First-principles data

Ga,V co-doped antipolar orthorhombic Pbca Hf<sub>0.5</sub>Zr<sub>0.5</sub>O<sub>2</sub> with 9.38% Ga and 9.38% V on the cation sites, stress-free, one quasi-random Hf13Zr13Ga3V3O64 cell / r2SCAN+rVV10 (remark: not checked against measurements) / min(a<sub>pc</sub>, b<sub>pc</sub>, c<sub>pc</sub>) 4.960 Å / b<sub>pc</sub> (a<sub>pc</sub> ≤ b<sub>pc</sub> ≤ c<sub>pc</sub>) 5.029 Å / largest of the three pseudocubic cell lengths 5.195 Å
antipolar orthorhombic Hf<sub>0.5</sub>Zr<sub>0.5</sub>O<sub>2</sub> (Pbca) with 12.5% of the cations replaced by Ta and 6.25% of the anions by N, stress-free, one quasi-random Hf14Zr14Ta4O60N4 cell / r2SCAN meta-GGA (remark: not checked against measurements) / min(a<sub>pc</sub>, b<sub>pc</sub>, c<sub>pc</sub>) 5.007 Å / b<sub>pc</sub> (a<sub>pc</sub> ≤ b<sub>pc</sub> ≤ c<sub>pc</sub>) 5.072 Å / largest of the three pseudocubic cell lengths 5.233 Å
tetragonal (P42/nmc) HfO<sub>2</sub>:Pr with Pr at a cation-site fraction of 18.8% and compensating V_O at an O-site fraction of 4.69%, stress-free, one quasi-random Hf26Pr6O61 cell / r2SCAN+rVV10 (remark: not checked against measurements; the tetragonal cell is distorted, and is tetragonal only on average; nearer to cubic than to tetragonal) / min(a<sub>pc</sub>, b<sub>pc</sub>, c<sub>pc</sub>) 5.153 Å / b<sub>pc</sub> (a<sub>pc</sub> ≤ b<sub>pc</sub> ≤ c<sub>pc</sub>) 5.164 Å / largest of the three pseudocubic cell lengths 5.188 Å
P21/c monoclinic phase of Hf<sub>0.5</sub>Zr<sub>0.5</sub>O<sub>2</sub> with Al dopants on 3.12% of cation sites and P co-dopants on 3.12%, stress-free, one quasi-random Hf15Zr15AlPO64 cell / DFT-LDA (remark: not checked against measurements) / min(a<sub>pc</sub>, b<sub>pc</sub>, c<sub>pc</sub>) 5.090 Å / b<sub>pc</sub> (a<sub>pc</sub> ≤ b<sub>pc</sub> ≤ c<sub>pc</sub>) 5.091 Å / largest of the three pseudocubic cell lengths 5.277 Å
antipolar orthorhombic ZrO<sub>2</sub> (Pbca) with 6.25% of the cations replaced by Y and 3.12% of the anions by H, stress-free, one quasi-random Zr30Y2O62H2 cell / DFT (PBEsol) (remark: not checked against measurements) / min(a<sub>pc</sub>, b<sub>pc</sub>, c<sub>pc</sub>) 5.034 Å / b<sub>pc</sub> (a<sub>pc</sub> ≤ b<sub>pc</sub> ≤ c<sub>pc</sub>) 5.091 Å / largest of the three pseudocubic cell lengths 5.255 Å
monoclinic (P21/c) HfO2 with Y on 6.25% of the cation sites and V on 6.25% of the cation sites, stress-free, one quasi-random Hf28Y2V2O64 cell / DFT (PBEsol) (remark: not checked against measurements) / min(a<sub>pc</sub>, b<sub>pc</sub>, c<sub>pc</sub>) 5.091 Å / b<sub>pc</sub> (a<sub>pc</sub> ≤ b<sub>pc</sub> ≤ c<sub>pc</sub>) 5.162 Å / largest of the three pseudocubic cell lengths 5.306 Å
polar orthorhombic (Pca21) HfO2 with Gd on 6.25% of the cation sites and compensating vacancies on 1.56% of the O sites, clamped to the polar phase's (111) plane at +1% biaxial strain, in its own lowest orientation, one quasi-random Hf30Gd2O63 cell / DFT-LDA (remark: not checked against measurements) / min(a<sub>pc</sub>, b<sub>pc</sub>, c<sub>pc</sub>) 5.017 Å / b<sub>pc</sub> (a<sub>pc</sub> ≤ b<sub>pc</sub> ≤ c<sub>pc</sub>) 5.049 Å / largest of the three pseudocubic cell lengths 5.216 Å
Ti:HfO<sub>2</sub> in the antipolar Pbca phase, 12.5 cation% Ti, clamped to the polar phase's (001) plane at 0% biaxial strain, in its own lowest orientation, one quasi-random Hf28Ti4O64 cell / DFT-LDA (remark: not checked against measurements) / min(a<sub>pc</sub>, b<sub>pc</sub>, c<sub>pc</sub>) 4.937 Å / b<sub>pc</sub> (a<sub>pc</sub> ≤ b<sub>pc</sub> ≤ c<sub>pc</sub>) 4.957 Å / largest of the three pseudocubic cell lengths 5.156 Å
tetragonal (P42/nmc) HfO<sub>2</sub>:Mg with Mg at a cation-site fraction of 6.25% and compensating V_O at an O-site fraction of 3.12%, clamped to the polar phase's (001) plane at -2% biaxial strain, in its own lowest orientation, one quasi-random Hf30Mg2O62 cell / r2SCAN meta-GGA (remark: not checked against measurements; the tetragonal cell is distorted, and is tetragonal only on average) / min(a<sub>pc</sub>, b<sub>pc</sub>, c<sub>pc</sub>) 4.934 Å / b<sub>pc</sub> (a<sub>pc</sub> ≤ b<sub>pc</sub> ≤ c<sub>pc</sub>) 5.116 Å / largest of the three pseudocubic cell lengths 5.180 Å
ferroelectric Pca21-phase HfO<sub>2</sub> with uncompensated V_O (1.56% of O sites), clamped to the polar phase's (001) plane at 0% biaxial strain, in its own lowest orientation, Hf32O63 cell / r2SCAN+rVV10 (remark: not checked against measurements) / min(a<sub>pc</sub>, b<sub>pc</sub>, c<sub>pc</sub>) 5.017 Å / b<sub>pc</sub> (a<sub>pc</sub> ≤ b<sub>pc</sub> ≤ c<sub>pc</sub>) 5.035 Å / largest of the three pseudocubic cell lengths 5.230 Å
Al/Y co-doped HfO<sub>2</sub> (3.12/3.12 cat.%, antipolar o-phase, Pbca) with 1.56% of its O sites vacant for charge balance, stress-free, one quasi-random Hf30AlYO63 cell / r2SCAN+rVV10 (remark: not checked against measurements) / min(a<sub>pc</sub>, b<sub>pc</sub>, c<sub>pc</sub>) 4.997 Å / b<sub>pc</sub> (a<sub>pc</sub> ≤ b<sub>pc</sub> ≤ c<sub>pc</sub>) 5.058 Å / largest of the three pseudocubic cell lengths 5.214 Å
holmium-doped Hf<sub>0.5</sub>Zr<sub>0.5</sub>O<sub>2</sub>, antipolar orthorhombic phase (Pbca), 18.8% of cation sites doped, 4.69% of oxygen sites vacant as compensation, stress-free, one quasi-random Hf13Zr13Ho6O61 cell / r2SCAN meta-GGA (remark: not checked against measurements; the antipolar phase is strongly distorted; a more distorted form of the stress-free antipolar phase is lower) / min(a<sub>pc</sub>, b<sub>pc</sub>, c<sub>pc</sub>) 5.111 Å / b<sub>pc</sub> (a<sub>pc</sub> ≤ b<sub>pc</sub> ≤ c<sub>pc</sub>) 5.157 Å / largest of the three pseudocubic cell lengths 5.232 Å
Sc-doped polar orthorhombic HfO<sub>2</sub> (Pca2₁) with Sc on 6.25% of cation sites and charge-compensating vacancies on 1.56% of O sites, clamped to the polar phase's (111) plane at 0% biaxial strain, in its own lowest orientation, one quasi-random Hf30Sc2O63 cell / r2SCAN meta-GGA (remark: not checked against measurements) / min(a<sub>pc</sub>, b<sub>pc</sub>, c<sub>pc</sub>) 5.037 Å / b<sub>pc</sub> (a<sub>pc</sub> ≤ b<sub>pc</sub> ≤ c<sub>pc</sub>) 5.068 Å / largest of the three pseudocubic cell lengths 5.237 Å
Y-doped polar orthorhombic ZrO<sub>2</sub> (Pca2₁) with Y on 12.5% of cation sites and charge-compensating vacancies on 3.12% of O sites, clamped to the polar phase's (001) plane at -2% biaxial strain, in its own lowest orientation, one quasi-random Zr28Y4O62 cell / r2SCAN meta-GGA (remark: not checked against measurements) / min(a<sub>pc</sub>, b<sub>pc</sub>, c<sub>pc</sub>) 5.010 Å / b<sub>pc</sub> (a<sub>pc</sub> ≤ b<sub>pc</sub> ≤ c<sub>pc</sub>) 5.192 Å / largest of the three pseudocubic cell lengths 5.334 Å